compound  space group  case  theory  remark  result
GaAl5P3As3  P3m1  P = 4 GPa  DFT-r2SCAN  -  calculated E_gap 1.6 eV
Pt5NiGe2Si  Pm  -  MACE-MPA-0 (machine-learned potential)  -  mean atomic volume 15 Å3/atom
Al3InAs4  P-43m  uniaxial [110] strain of -1%  DFT-PBE  -  calculated Eg^dir 1.131 eV
Cd2Zn3S3Se2  R3m  -  PBE+D3  -  calculated E_gap 0.7 eV
BaPbSn2O6  P4/mmm  -  DFT (LDA)  -  G_VRH 95.75 GPa; polycrystalline Young's modulus (Hill) 242.0 GPa; elastic modulus C11 308.5 GPa; elastic modulus C12 103.7 GPa; elastic modulus C13 99.24 GPa
Zr2PtNiSi4  Pm  -1% isotropic strain within the (001) plane  DFT (LDA)  -  DOS within ~0.2 eV of EF 0.276 states/eV per atom
Ni3AlB6O15  R3  -  DFT-r2SCAN  -  highest spin moment of any atom 1.070 Bohr magnetons
ScInAl2N4  I-4  uniaxial [001] strain of -1.2%  DFT-PBEsol  -  average strain perpendicular to the loading direction 0.467 %
NiTi2  Fm-3m  -  vdW-DF-C09  without LO-TO splitting  highest Γ-point phonon frequency 261 cm^-1
CuZn7C2  P4/mmm  lattice fixed to that of CuMn7C2  DFT (LDA)  doubtful  density of states at the Fermi energy 0.318 states/eV per atom
Hf5Al2C3  R-3m  -  SevenNet-0 (machine-learned potential)  -  G_VRH 61.71 GPa; polycrystalline Young's modulus (Hill) 162.4 GPa; elastic modulus C11 225.6 GPa; elastic modulus C12 92.80 GPa; elastic modulus C13 113.5 GPa; elastic modulus C33 236.6 GPa
TaW2  Fmmm  uniaxial [100] strain of +1%  DFT-PBEsol  -  maximum first-shell Ta–neighbour separation r_max 2.786 Å; average strain perpendicular to the loading direction -0.290 %